At the DFT-PBE level, hexagonal CaCr2Ga9 (space group No. 191) shows a largest spin moment on one atom of 1.340 μB. At the HSE06+D3(BJ) level, HfVSn2S8 (space group P3m1) (spins ferromagnetic) shows a formation energy of -1.02 eV/atom. According to MACE-MPA-0 (machine-learned potential), La3SnC2 (space group I4/mmm) has a volume of 23.5 Å³/atom. According to DFT-r2SCAN, C6H7N3O3 (space group P21/c) (-0.8% biaxial strain in the (001) plane) (remark: doubtful) has an electron effective mass of 3.84 m_e. At the DFT-PBEsol level, orthorhombic ordered Sr0.5Ca0.5Ag2GeS4 (space group No. 16) shows a volume of 21.4 Å³/atom. According to rev-vdW-DF2, Sb2S2Se (space group R-3m) (remark: without LO-TO splitting) has a highest zone-center phonon of 270 cm-1. At the DFT-r2SCAN level, tetragonal Te4V5 (space group No. 87) (remark: doubtful) shows a volume of 23.1 Å³/atom. According to DFT (LDA), orthorhombic AlCo5MoPt (space group No. 38) has a magnetic moment of 0.31 μB/atom.